## ordered Cd0.2Hg0.2Zn0.6Te (Cc)
DFT-PBE results
remark: doubtful: it includes the strain energy of another functional's geometry
energy measured from that of the Cm ordering with an unlike-pair fraction of 33%: 0.114 meV/atom